DFT results

Crystal, Space group, Method, Site magnetic moment (max.) [μB], Magnetization [T], "Lowest energy among non-FM spin configurations, referenced to FM [meV per magnetic atom]"
La8Ga7CrO24, "P-1, No. 2", HSE06, 2.42, 0.07, 0.0